Computed values

ωB97X-D3(BJ) gives the product complex of the gas-phase reaction Hf(CH3)2Cp2 + Si(OH)3(Si(OH)3) → Hf(Si(OH)3)(CH3)Cp2 + Si(OH)3(CH3) (singlet; second reactant: a molecular model of an oxygen vacancy, which is an Si-Si bond; surface modeled: silica) a Si-C distance (bond that the reaction forms) of 1.85 Å and a Si-C Mayer bond order (bond that the reaction forms) of 1.18. B3LYP-D4/C-PCM gives the second intermediate in the aqueous cleavage of the Si-C bond of Si(OH)3-CH3 (a cluster model of a low-k organosilicate) by acid hydrolysis with H3O⁺ (6 further explicit waters, etchant at 1 mol/L, dissociative path; at this point: with the bond broken and nothing in its place) a Si-C distance (bond to the leaving group) of 3.141 Å.